Formula & Space group & System & Functional & net spin moment [μB/atom] \\
\hline
(001) FeCoP surface & Pnma, #62 & 9.7 Å film & DFT-PBEsol & 0.70 \\